{"formula": "TiN(111) (1 ML NH on the next-layer N sites)", "case": "band of the bend of NH bonded to three Ti (mixed with the symmetric Ti-N stretch of NH bonded to three Ti; Ti-N stretch of NH bonded to three Ti; the 2nd highest in wavenumber of 3 such; 10 modes per cell), in-plane cell area of 0.9 nm²", "xc": "rev-vdW-DF2", "remark": "such values missed their lab check in r2SCAN+rVV10; an idealized termination; less sure, as it couples to atoms that were held", "harmonic wavenumber (intensity-weighted mean) [cm-1]": 625}